Computed values

crystal  case  functional  remark  result
amorphous SiO2 with 2.1 OSiMe3 and 2.1 OH per nm²  etch step (*O)3Si(OH) + HF(g) → (*O)2SiF(OH) + *OH (HF breaking the Si-O back bond), at the Si that starts bonded to O at 1.60, O at 1.61, O at 1.62 and O at 1.65 Å, whose 1.60 Å bond breaks, 1.45 nm² cell  HSE06-D3(BJ)//r2SCAN+rVV10  r2SCAN+rVV10 missed its lab check on barriers; one patch of a glass that a learned potential made; one site of one small amorphous model  activation barrier relative to the adsorbed reactants 1.51 eV; barrier height relative to the separated reactants 1.09 eV; ΔE‡_rev 0.47 eV
Si(110) with H termination away from the reaction site  reaction GeH2(g) → GeH2* (addition to dangling bonds; the Ge atom bridges the two sites) at two bonded surface atoms (bare Si and bare Si), 1.25 nm² cell  r2SCAN+rVV10  this method missed its lab check on barriers; no saddle was found  Ea from the start of the path 0.00 eV
Si(110) with H termination away from the reaction site  reaction SiHCl3(g) → SiHCl2* + Cl* (dissociative adsorption) at two bonded surface atoms (bare Ge and bare Ge), 1.25 nm² cell  HSE06-D3(BJ)//r2SCAN+rVV10 with a ωB97M-V cluster correction  r2SCAN+rVV10 missed its lab check on barriers  activation barrier relative to the adsorbed state 0.50 eV; transition state energy with respect to the isolated reactants 0.01 eV; backward reaction barrier 1.79 eV; ΔE‡_overall, largest rise from any state to a subsequent one 0.50 eV
otherwise H-terminated 4H-SiC(0001) with bilayer steps  reaction SiH2Cl2(g) → SiHCl2* + H* (dissociative adsorption) at two neighbouring atoms of a step's edge (bare C and bare C), 2.62 nm² cell  r2SCAN+rVV10  this method missed its lab check on barriers; a spin crossing wasn't calculated  activation barrier relative to the adsorbed state 0.23 eV; transition state energy with respect to the isolated reactants -0.06 eV; backward reaction barrier 3.55 eV; ΔE‡_overall, largest rise from any state to a subsequent one 0.23 eV